DFT results

Compound	Space group	Method	θ$_{D}$ from elastic constants [K]
BaMg5P4	P-3m1	SG4	398.9
MoInO$_{4}$	Cmmm	HSE06	552.9
MgZn$_{2}$SSe$_{2}$	I$\bar{4}$m2	PBEsol	277.4
SrCaPt$_{2}$Zn	Imm2	PBEsol	236.7
Sr2Mg2HfScPd4	C222	PBEsol	224.8
Ag$_{4}$TiTe$_{4}$	I$\bar{4}$2m	HISS+SOC	155.4
Ba$_{2}$ZnCd	P4/mmm	HSE06	161.7
WRuCu2	Amm2	PBEsol	382.0